DFT results

Formula	Space group	System	experiment	Theory	Lattice parameter a [angstrom]	Cell length c [angstrom]	Density [g cm⁻³]	Mean nearest-neighbour (NN) spacing [angstrom]	Minimum distance from Cu to its nearest neighbors [angstrom]	First-shell Cu bond distance (max.) [angstrom]
CuS	P42/mmc, No. 131	+1% uniaxial strain along [110]	unstrained CuS (hexagonal, P63/mmc): density = 4.6 g/cm³ (298 K)	DFT (PBE)	3.502	5.996	4.318	2.305	2.305	2.305